DFT results

Zr$_{2}$TiPd$_{5}$ (space group I4/mmm, tetragonal) by DFT (r2SCAN) (remark: doubtful: the cell and its end members may not have kept one structure) → mixing enthalpy with respect to P4/mmm Ti$_{3}$Pd$_{5}$ and P4/mmm Zr$_{3}$Pd$_{5}$ 5.593 meV atom⁻¹